compound  space group  case  functional  remark  result  measured
Hg1 Pb3 Se1 Te3 (010) surface  Amm2  6.1 Å thick film  DFT-PBE  -  theoretical lowest direct band-gap energy E_dir 0.949 eV  -
orthorhombic PtSi  Pnma  (001) surface, 14.8 Å film  DFT-PBEsol  -  average nearest-neighbor distance ⟨dNN⟩ 2.407 Å; separation of the film's two opposite outermost atomic planes 13.80 Å; minimum interatomic distance 2.363 Å  -
Al3 As4 Ga5 N3 Sb1  P3m1  -  PBE+D2  doubtful: it includes the strain energy of another functional's geometry  ΔEf -0.19 eV atom⁻¹  -
Ba1 Nb1 O3  P6_3/mmc  La_Ba defect (site 1 of 2), substitution level 1/6  DFT-PBE  doubtful: it includes the strain energy of another functional's geometry  substitution energy E_sub -0.02 eV  -
Co1 Fe1 Ni1  P3m1  at a (0001) biaxial strain of +1.5%  DFT-PBE  -  average DOS within approximately ±0.4 eV of the Fermi level 1.219 states/eV per atom; spin polarisation of the electronic states near the Fermi level -65.50 %; maximum atom-resolved spin moment 2.576 Bohr magnetons  -
GaAl2Sb2As  Imm2  (100) surface, 6.4 Å film  HSE06@PBE  -  theoretical lowest direct band-gap energy E_dir 1.113 eV  -
γ-GaSe  R3m  sheet, 3L  DFT (LDA)  -  CBM depth below vacuum 4.20 eV  GaSe (phase not stated): electron affinity = 3.35 eV
ScInGa2O6  P-3m1  -  SevenNet-0 (machine-learned potential)  -  compression modulus 168 GPa  -
rutile GeO2  P4_2/mnm  neutral V_O defect, Ge-rich environment, 48 atoms per supercell  PET-OMat-S (machine-learned potential)  -  formation enthalpy 1.98 eV  -
Ni4 Pd1  R-3m  -  DFT-r2SCAN  -  average DOS within approximately ±0.2 eV of the Fermi level 1.253 states/eV per atom; spin polarisation of the electronic states near the Fermi level -74.68 %; maximum atom-resolved spin moment 0.881 Bohr magnetons  -
Ga1 In2 Sb3 (010) surface  Imm2  6.9 Å thick film  DFT-PBE  -  average nearest-neighbor distance ⟨dNN⟩ 2.780 Å; separation of the film's two opposite outermost atomic planes 4.973 Å; minimum interatomic distance 2.733 Å  -
Cr1 Nb1 O4  I-4m2  -  DFT-PBEsol  -  average DOS within approximately ±0.2 eV of the Fermi level 0.140 states/eV per atom; spin polarisation of the electronic states near the Fermi level 70.09 %; maximum atom-resolved spin moment 2.712 Bohr magnetons  -
Al2 B1 N3  -  neutral V_N defect in a sheet, 24-atom host supercell  DFT-PBEsol  -  total spin moment ms of the cell 1 Bohr magnetons; maximum atom-resolved spin moment 0.072 Bohr magnetons  -
Pt3 Sn1  Cmmm  Bi_Sn defect, biaxial ε∥ = -1.5% on (110), doping level 1/8  DFT-PBEsol  -  a 5.581 Å; lattice parameter b 5.826 Å; cell parameter along the c axis 3.946 Å; mean dopant–neighbour distance over the 12 closest atoms 2.874 Å; change in average atomic volume 0.950 %  -
Cu3 In1 O2  R-3m  -  DFT-PBE  -  average DOS within approximately ±0.4 eV of the Fermi level 0.112 states/eV per atom  -
C40 VSi2 (0001) surface  P6_422  6.4 Å thick film  DFT-r2SCAN  -  workfunction 4.08 eV  VSi2 (P6222): work function = 3.2 eV (298 K)
F3 Li1 Mg1  Cmcm  -  DFT-PBEsol  -  conduction-band effective mass 0.61 m_e  -
Mo1 N2 Nb1  P6_3/mmc  -  MACE-MPA-0 (machine-learned potential)  -  atomic volume 10.4 Å³/atom  -
C1 Ge4 Si3 (11-20) surface  P3m1  7.5 Å thick film  DFT-r2SCAN  -  ionisation energy 4.69 eV  -
Co2 Pt1 Si6 (10-10) surface  P-3m1  9.9 Å thick film  DFT-r2SCAN  doubtful: it includes the strain energy of another functional's geometry  specific surface energy 1.79 J m⁻²  -
Ag5 Cd1 In2  I4/mmm  -  SevenNet-0 (machine-learned potential)  -  Debye temperature (elastic) 133.1 K  -
ordered Mg0.5Cd0.5S0.5Se0.5  Pmm2  neutral S_Se defect, 32-site supercell, all Δμ = 0 relative to the elemental phases  DFT-r2SCAN  -  formation enthalpy -0.27 eV  -
C1 N2 Nb2 Zr1 (001) surface  I4/mmm  13.3 Å thick film  DFT-PBEsol  -  specific surface energy 1.27 J m⁻²  -
Bi2 S1 Se1 Te1  R3m  sheet, 1-layer slab  PBE+D3(BJ)  -  ΔEf -0.31 eV atom⁻¹  -
clausthalite (PbSe)  -  neutral V_Pb defect, Pb-rich environment, 32 atoms per supercell  DFT (LDA)  -  formation enthalpy 2.27 eV  -
Gd3 La1 O6  Pm  P_O defect (site 1 of 6), substitution level 1/18  MACE-MPA-0 (machine-learned potential)  -  substitution energy E_sub 5.32 eV  -
H6 K1 La1 Zn1  P3m1  neutral V_K defect, 54-site supercell, all Δμ = 0 relative to the elemental phases  WC  doubtful: it includes the strain energy of another functional's geometry  formation enthalpy 2.21 eV  -
Ba1 Li4 Na1 Si2  Pmm2  Ga_Li defect (site 2 of 2), 12.5% Ga doping  PW91  -  average DOS within approximately ±0.4 eV of the Fermi level 0.214 states/eV per atom  -
hexagonal close-packed Ti (11-20) surface  -  8.8 Å thick film  DFT (LDA)  -  workfunction 3.23 eV  Ti (P63/mmc): work function = 4.3 eV (typical literature value)
Cl3 Mn1  P3_212  -  DFT-HSE06  not the ground state  net spin moment 1.00 μB/atom  -
Mg3 S1 Te2 (11-20) surface  P-3m1  4.0 Å thick film  DFT-PBEsol  -  average nearest-neighbor distance ⟨dNN⟩ 2.553 Å; separation of the film's two opposite outermost atomic planes 2.864 Å; minimum interatomic distance 2.393 Å  -
hexagonal close-packed Ni (0001) surface  -  12.1 Å thick film  DFT (LDA)  -  average DOS within approximately ±0.2 eV of the Fermi level 1.977 states/eV per atom; spin polarisation of the electronic states near the Fermi level -81.80 %; maximum atom-resolved spin moment 0.642 Bohr magnetons  -